Simulation summary

quartz (SiO2) [P3_221], N-As pair (N_{O}–As_{Si}), q = +1, S = 1/2, approximately C1 symmetry by r²SCAN on HSE06 geometries → combined contribution of all arsenic atoms to the net spin magnetisation 0.00 electrons, combined contribution of all nitrogen atoms to the net spin magnetisation 0.86 electrons, combined contribution of all oxygen atoms to the net spin magnetisation 0.14 electrons, combined contribution of all silicon atoms to the net spin magnetisation -0.01 electrons
Ga-substituted 4H-SiC (P63mc, dopant concentration 7.6×10²⁰ cm⁻³, 1.56% of C positions), neutral dopant in a periodic supercell, hexagonal site with 4 Si neighbors, undoped r2SCAN lattice parameters, 3m site symmetry, without SOC by r2SCAN (remark: not checked against measurements; another form is close in energy, and other methods may prefer it) → dopant-induced VB edge shift (host-core reference) -0.124 eV, VBM spectral weight 79 %, Ga-projected weight of the valence-band edge 1.2 %, minority-minus-majority spin splitting of the valence band maximum (VBM) 0.016 eV, CBM energy of the doped crystal relative to the pristine CBM, after alignment at the host cores 0.004 eV, conduction-band-edge spectral weight after doping 97 %
the gas-phase ion-pair formation e⁻ + Sc(OMe)2 → Sc(OMe)⁺ + OCH3⁻ + e⁻ by r²SCAN-D4//ωB97X-D3(BJ) (remark: not checked against measurements) → reaction threshold energy from thermochemistry at 0 K 9.12 eV
gas-phase dissociative electron attachment e⁻ + TaCl5(PMe3) → TaCl4(PMe3) + Cl⁻ by ωB97M-V//ωB97X-D3(BJ) (remark: not checked against measurements) → reaction threshold energy from thermochemistry at 0 K 0.01 eV
reaction SnH3(SiH3)(g) + e⁻ → SnH2(SiH3)(g) + H⁻(g) by ωB97M-V//ωB97X-D3(BJ) (remark: not checked against measurements) → reaction threshold energy from thermochemistry at 0 K 2.37 eV
dissociation of adsorbed CHNH2 into adsorbed CHNH and H on Mo(110) by optB88-vdW//rev-vdW-DF2 (remark: not checked against measurements) → energy change of the surface reaction, each species adsorbed on its own -1.13 eV
the gas-phase dissociative ionization e⁻ + InMe(tBu) → In(tBu)⁺ + CH3 + 2 e⁻ by PBE0-D3(BJ)//ωB97X-D3(BJ) (remark: not checked against measurements) → reaction threshold energy from thermochemistry at 0 K 7.46 eV
F on O's site in a stack of monoclinic ZrO2(010) between TiN(001) electrodes, 2.0 Å from the electrode's outer plane at interface 1, at a site bonded to 1 Ti + 2 Zr, 9.2×10¹³ per cm² by HSE06 (remark: one site in one model; not checked against measurements) → E_f(E_F,electrode) relative to molecular F2 and molecular O2 0.61 eV
bixbyite In2O3, H-N pair (H_{i}–N_{O}), charge +1, spin 1/2, about C1 symmetry, nucleus: In with 5 O at 2.14 to 2.32 Å and 1 N at 2.15 Å, 2.15 Å from the atom with the most spin by HSE06 (remark: this charge is never the stable one; the isotropic part lacks core polarization) → isotropic hyperfine coupling constant a_iso for ¹¹⁵In -199 MHz, axial hyperfine parameter b for indium-115 (with A∥ = a + 2b) -3.01 MHz
anatase TiO2 with 1 Hf for Ti in 8 formula units, (001) film at +2% biaxial strain, space group P2, the ideal anatase cell's axes a ≤ b, single domain at 0 K and fixed strain by r²SCAN+rVV10 with PBEsol's Born charges and ε∞ (remark: this method missed its lab check; the cell is polar, so this may be a frozen ferroelectric's response) → through-thickness large-signal dielectric constant κ for a ±1 MV/cm field swing 31.5, induced out-of-plane polarisation at a field of 1 MV/cm 2.70 μC/cm², energy-storage density W at 1 MV/cm normal to the film 1.35 J/cm³
tetragonal SrAg2Ge2 [I4/mmm] by RPBE (remark: not checked against measurements) → squared Drude plasma frequency (ħω_p)² along a 20.2 eV², (ħω_p,c)² 39.4 eV²
AlN(10-10) surface without adsorbates, reaction NH3(g) → NH2* + H* (dissociative adsorption; NH2 goes to the Al atom and H to the N atom) at two bonded surface atoms (bare Al and bare N), 1.23 nm² supercell by transition-state theory on ωB97M-V//r²SCAN+rVV10 (remark: r2SCAN+rVV10 missed its lab check on barriers) → log k (base 10, s⁻¹) referenced to the adsorbed state, T = 1100 °C 10.7, log k (base 10, s⁻¹) referenced to the adsorbed state, T = 1350 °C 11.1, log k (base 10, s⁻¹) referenced to the adsorbed state, T = 1600 °C 11.5